First-principles data

[rev-vdW-DF2] MoF₆* dissociation into MoF₅* and F* on the Si-terminated (112) surface of tetragonal MoSi₂ with 7.3 preadsorbed H atoms per nm², simulation cell of 1.24 nm² in the surface plane (remark: this method missed its lab check on clean surfaces' barriers; the surface itself rearranges; the layer rearranges into a higher form than its reference, and a lower one may exist; the saddle is mainly another motion than the bond's breaking): E_TS − E(gas-phase reactant) = -1.73 eV